Calculated properties

rhombohedral YOF in R-3m, Cr on Y's site / r2SCAN meta-GGA (remark: this charge state isn't settled) / Bader charge of the Cr atom (defect charge -3): 0.62 e
MgZn7Se8 in F-43m, interstitial Cr, an ordered alloy / r2SCAN meta-GGA / Bader charge of the Cr atom (defect charge +2): 1.10 e / Bader charge of the Cr atom (defect charge +1): 0.78 e